DFT results

HSE06 gives Na₂PtH₄ [I4/mmm, no. 139] (-1% biaxial strain in the (001) plane) a theoretical direct gap E_g,dir of 3.174 eV.